Computed values

gas-phase dissociative electron attachment e⁻ + In(OMe) → In⁻ + OCH3 / B2GP-PLYP-D3(BJ)//ωB97X-D3(BJ) (remark: not checked against measurements; an atom's spin-orbit lowering may be too small) / thermochemical threshold at 0 K: 3.25 eV
the gas-phase dissociative electron attachment e⁻ + ZrH2F2 → ZrHF2 + H⁻ / ωB97M-V//ωB97X-D3(BJ) (remark: not checked against measurements) / thermochemical threshold at 0 K: 2.39 eV
gas-phase EI fragmentation CHF2CH2 + e⁻ → [C2H3F]⁺ + F + 2e⁻, parent molecule: 2,2-difluoroethyl radical / ωB97M-V//ωB97X-D3(BJ) (remark: not checked against measurements) / thermochemical threshold at 0 K: 12.36 eV
the gas-phase dissociative ionization e⁻ + AlMe(NiPr2) → AlMe + NiPr2⁺ (rearranged) + 2 e⁻ / B2GP-PLYP-D3(BJ)//ωB97X-D3(BJ) (remark: not checked against measurements) / thermochemical threshold at 0 K: 7.42 eV
Cl⁻ + Si(CF3)⁺ (rearranged) ion-pair channel of gas-phase Si(CF3)Cl under electron impact / PBE0-D3(BJ)//ωB97X-D3(BJ) (remark: not checked against measurements) / thermochemical threshold at 0 K: 7.70 eV
the gas-phase dissociative ionization e⁻ + CFClI2 → CFI2 + Cl⁺ + 2 e⁻ / PBE0-D3(BJ)//ωB97X-D3(BJ) / thermochemical threshold at 0 K: 16.00 eV
Cl⁺ fragment ion production via e⁻ + SnOCl → SnO + Cl⁺ + 2e⁻ in the gas phase / B2GP-PLYP-D3(BJ)//ωB97X-D3(BJ) (remark: not checked against measurements) / thermochemical threshold at 0 K: 14.52 eV
dissociative electron attachment to gas-phase InF yielding F⁻ and In / r2SCAN-D4//ωB97X-D3(BJ) (remark: not checked against measurements) / thermochemical threshold at 0 K: 2.10 eV
gas-phase dissociative ionization e⁻ + GaMeF2 → GaMeF⁺ + F + 2 e⁻ / ωB97M-V//ωB97X-D3(BJ) (remark: not checked against measurements) / thermochemical threshold at 0 K: 12.72 eV
gas-phase electron-impact dissociative ionization BiI + e⁻ → I⁺ + Bi + 2e⁻ / CCSD(T)//ωB97X-D3(BJ) (remark: not checked against measurements) / thermochemical threshold at 0 K: 12.18 eV
gas-phase dissociative ionization e⁻ + nPrNH2 → CH3CH2CH2NH⁺ (rearranged) + H + 2 e⁻, parent molecule: propylamine / B2GP-PLYP-D3(BJ)//ωB97X-D3(BJ) (remark: this method's mean absolute error is over its lab check's limit) / thermochemical threshold at 0 K: 9.30 eV
dissociative (e,2e) ionization of gas-phase Ni(OH) to Ni⁺ and neutral OH / CCSD(T)//ωB97X-D3(BJ) (remark: not checked against measurements; spin-contaminated) / thermochemical threshold at 0 K: 11.04 eV
gas-phase dissociative electron attachment e⁻ + SiMe3(CF3) → SiMe3⁻ + CF3 / r2SCAN-D4//ωB97X-D3(BJ) (remark: not checked against measurements) / thermochemical threshold at 0 K: 3.01 eV
gas-phase ion-pair formation e⁻ + TeH(OEt) → TeH⁻ + OEt⁺ (rearranged) + e⁻ / CCSD(T)//ωB97X-D3(BJ) (remark: not checked against measurements) / thermochemical threshold at 0 K: 6.40 eV
the gas-phase dissociative electron attachment e⁻ + AlMe(AsH3) → Al(AsH3) + CH3⁻ / PBE0-D3(BJ)//ωB97X-D3(BJ) (remark: not checked against measurements) / thermochemical threshold at 0 K: 2.81 eV
the gas-phase dissociative electron attachment e⁻ + IrH3 → IrH2 + H⁻ / B2GP-PLYP-D3(BJ)//ωB97X-D3(BJ) (remark: not checked against measurements) / thermochemical threshold at 0 K: 2.62 eV
gas-phase DEA channel Rh(CO)(NO) + e⁻ → Rh(CO) + NO⁻ / PBE0-D3(BJ)//ωB97X-D3(BJ) (remark: not checked against measurements) / thermochemical threshold at 0 K: 2.10 eV
gas-phase ion-pair formation e⁻ + Rh(C5Me5)(CO) → Rh(C5Me5)⁻ + CO⁺ + e⁻ / ωB97M-V//ωB97X-D3(BJ) (remark: not checked against measurements; a ground state's spin is unsure) / thermochemical threshold at 0 K: 15.59 eV
dissociative electron attachment to gas-phase NbF5(CO) yielding F⁻ and NbF4(CO) / PBE0-D3(BJ)//ωB97X-D3(BJ) (remark: not checked against measurements) / thermochemical threshold at 0 K: 1.82 eV
gas-phase dissociative electron attachment e⁻ + Mo(O)MeCl → Mo(O)Me + Cl⁻ / PBE0-D3(BJ)//ωB97X-D3(BJ) (remark: not checked against measurements) / thermochemical threshold at 0 K: 1.11 eV
the gas-phase dissociative ionization e⁻ + BFI → BI + F⁺ + 2 e⁻ / ωB97M-V//ωB97X-D3(BJ) (remark: not checked against measurements) / thermochemical threshold at 0 K: 23.04 eV
gas-phase dissociative electron attachment e⁻ + GeMe(OH)3 → GeMe(OH)2 + OH⁻ / ωB97M-V//ωB97X-D3(BJ) (remark: not checked against measurements) / thermochemical threshold at 0 K: 2.82 eV
dissociative electron attachment to gas-phase BOCl2 yielding Cl⁻ and BOCl / PBE0-D3(BJ)//ωB97X-D3(BJ) (remark: not checked against measurements) / thermochemical threshold at 0 K: -2.22 eV
gas-phase ion-pair formation e⁻ + WO2(NMe2) → WO(NMe2)⁺ + O⁻ + e⁻ / PBE0-D3(BJ)//ωB97X-D3(BJ) (remark: not checked against measurements; a ground state's spin is unsure) / thermochemical threshold at 0 K: 13.22 eV